At the BEEF-vdW level, Pt2Zr2O in P4/mmm, #123 shows a K0 of 167 GPa.
At the SevenNet-l3i5 (machine-learned potential) level, Na3SeO4F in I4/mcm shows a K0 of 29 GPa.
According to PET-OMat-S (machine-learned potential), Hf2Ir2Co2InPb in P-4m2, #115 has a K0 of 158 GPa.
According to SevenNet-0 (machine-learned potential), MgCrFe2B4 in Pmmm, #47 has a K0 of 329 GPa.